DFT results

Task: estimate the a calculation of effective masses (r2SCAN on HSE06's structure, without spin-orbit coupling) result for LiGa3O2N2 in Pmc21.
Answer: magnitude of the exchange splitting of the conduction band edge 0.00 eV, CB to CB+1 separation ΔE at the CBM k-point 2.04 eV, minimum energy spacing between the highest and second-highest valence bands near the band edge 0.06 eV, smallest principal effective mass of holes 0.39 m_e, energy separation between the VBM and the opposite-spin valence band edge 0.00 eV and VB1–VB2 splitting at the VBM 0.14 eV

Task: estimate the a calculation of effective masses (r2SCAN on HSE06's structure, without spin-orbit coupling) result for LiGaAl2O2N2 in P-4m2.
Answer: magnitude of the exchange splitting of the conduction band edge 0.00 eV, CB to CB+1 separation ΔE at the CBM k-point 1.18 eV, minimum energy spacing between the highest and second-highest valence bands near the band edge 0.00 eV, smallest principal effective mass of holes 0.87 m_e, energy separation between the VBM and the opposite-spin valence band edge 0.00 eV and VB1–VB2 splitting at the VBM 0.00 eV

Task: estimate the a calculation of effective masses (r2SCAN on HSE06's structure, without spin-orbit coupling) result for ZnAs2O4 in P42/mbc.
Answer: magnitude of the exchange splitting of the conduction band edge 0.00 eV, CB to CB+1 separation ΔE at the CBM k-point 0.22 eV, minimum energy spacing between the highest and second-highest valence bands near the band edge 0.00 eV, smallest principal effective mass of holes 1.21 m_e, effective hole mass mh* along the direction of largest mass 2.38 m_e and energy separation between the VBM and the opposite-spin valence band edge 0.00 eV

Q: What does a calculation of effective masses (r2SCAN on HSE06's structure, without spin-orbit coupling) give for LiSi2N3 in Cmc2_1?
A: The magnitude of the exchange splitting of the conduction band edge is 0.00 eV, the CB to CB+1 separation ΔE at the CBM k-point is 0.13 eV, the minimum energy spacing between the highest and second-highest valence bands near the band edge is 0.00 eV, the smallest principal effective mass of holes is 0.97 m_e, the effective hole mass mh* along the direction of largest mass is 5.35 m_e and the energy separation between the VBM and the opposite-spin valence band edge is 0.00 eV.

Q: What does a calculation of effective masses (r2SCAN on HSE06's structure, without spin-orbit coupling) give for BiAlO3 in R-3?
A: The magnitude of the exchange splitting of the conduction band edge is 0.00 eV, the CB to CB+1 separation ΔE at the CBM k-point is 0.94 eV, the minimum energy spacing between the highest and second-highest valence bands near the band edge is 0.42 eV, the smallest principal effective mass of holes is 1.06 m_e, the effective hole mass mh* along the direction of largest mass is 1.53 m_e and the energy separation between the VBM and the opposite-spin valence band edge is 0.00 eV.

Q: What does r2SCAN give for Na7LiPt8As8S16 in P1?
A: The magnitude of the exchange splitting of the conduction band edge is 0.00 eV, the CB to CB+1 separation ΔE at the CBM k-point is 0.32 eV, the minimum energy spacing between the highest and second-highest valence bands near the band edge is 0.00 eV, the smallest principal effective mass of holes is 0.78 m_e, the effective hole mass mh* along the direction of largest mass is 4.30 m_e and the energy separation between the VBM and the opposite-spin valence band edge is 0.00 eV.

Q: What does a calculation of effective masses (r2SCAN on HSE06's structure, without spin-orbit coupling) give for Be2Si3CN4 in F222?
A: The magnitude of the exchange splitting of the conduction band edge is 0.00 eV, the CB to CB+1 separation ΔE at the CBM k-point is 0.87 eV, the minimum energy spacing between the highest and second-highest valence bands near the band edge is 0.00 eV, the smallest principal effective mass of holes is 1.10 m_e, the effective hole mass mh* along the direction of largest mass is 1.48 m_e and the energy separation between the VBM and the opposite-spin valence band edge is 0.00 eV.

Q: What does a calculation of effective masses (r2SCAN on HSE06's structure, without spin-orbit coupling) give for Mg3BeS4 in Pmn21?
A: The magnitude of the exchange splitting of the conduction band edge is 0.00 eV, the CB to CB+1 separation ΔE at the CBM k-point is 0.71 eV, the minimum energy spacing between the highest and second-highest valence bands near the band edge is 0.00 eV, the smallest principal effective mass of holes is 0.79 m_e, the effective hole mass mh* along the direction of largest mass is 2.61 m_e and the energy separation between the VBM and the opposite-spin valence band edge is 0.00 eV.